Calculated properties

Compound & Space group & System & Method & Remark & Result & measured \\
\hline
Sr4Ga2Al & R-3m & - & HSE06 & - & lowest optical phonon at the zone centre (negative if imaginary) 67.23 cm⁻¹ & - \\
As4Se3 & Pnma & - & DD-RSH-CAM & - & calculated smallest direct gap 2.324 eV & - \\
Cl6 K1 Mg1 P1 & #149 & - & PBEsol & - & lowest optical phonon at the zone centre (negative if imaginary) 55.07 cm⁻¹; mean electronic relative permittivity 3.266; long-wavelength refractive index (mean over directions) 1.807; birefringence (extraordinary less ordinary index) -0.185 & - \\
Au2 Nb1 Zn3 & #123 & - & HSE06 & - & formation energy -0.2 eV/atom & - \\
Cs2 H6 In1 Na1 & #225 & - & HSE06 & - & calculated smallest direct gap 2.633 eV & - \\
hexagonal diamond Sn & P63/mmc & -1% biaxial strain in the (0001) plane & WC & without LO-TO splitting & highest zone-center phonon 197 cm-1 & Sn (β-Sn, I41/amd): highest zone-centre phonon = 126.6 cm⁻¹ (Γ5 mode, zero-pressure value of fit to pressure data, Raman spectroscopy) \\
Al1 Si2 Zr6 & #189 & - & PBEsol & - & elastic constant C44 68.04 GPa; Poisson's ratio (Hill average) 0.308; longitudinal speed of sound in a polycrystal 5.705 km/s; transverse speed of sound in a polycrystal 3.004 km/s; elastic Debye temperature 370.2 K & - \\
Al2 As3 B4 P3 & #8 & - & r²SCAN & - & energy of mixing from AlB2As3 and AlB2P3 in the P3m1 structure 8.110 meV/atom & - \\
Pt4Si3Ge & R3m & - & LDA & - & formation energy -0.5 eV/atom & - \\
RuIn3 & P42/mnm & -1.2% biaxial strain in the (110) plane & r²SCAN & - & volume 22 Å³/atom & - \\
Al2 N1 Y6 & #225 & - & PBEsol & - & volume 24 Å³/atom & - \\
ordered In$_{2.5}$Ga$_{0.5}$S$_4$ & #82 & external pressure of 4 GPa & PBEsol & - & density of states within about 0.4 eV of the Fermi level 0.202 states/eV per atom & - \\
As1 Ba1 Bi1 O6 & #149 & - & MACE-MPA-0 (machine-learned potential) & - & elastic constant C44 27.31 GPa; Poisson's ratio (Hill average) 0.319; longitudinal speed of sound in a polycrystal 4.610 km/s; transverse speed of sound in a polycrystal 2.378 km/s; elastic Debye temperature 313.1 K & - \\
Cu10 In1 Sn1 & #12 & -2.4% biaxial strain parallel to (010), zero out-of-plane strain & r²SCAN & doubtful & density of states within about 0.4 eV of the Fermi level 0.261 states/eV per atom & - \\
ordered Mg$_{0.4}$Zn$_{0.6}$S$_{0.6}$Se$_{0.4}$ & #160 & - & r²SCAN & - & lowest optical phonon at the zone centre (negative if imaginary) 39.27 cm⁻¹ & - \\
Br6 Pb1 Pd1 & #166 & - & HSE06 & - & calculated band gap 0.9 eV & - \\